PtMn5As2 (P4mm, #99) by r²SCAN+rVV10 -> net spin moment 0.41 μB/atom
Ba2TiSiP4 (Fddd) by r²SCAN -> net spin moment 0.00 μB/atom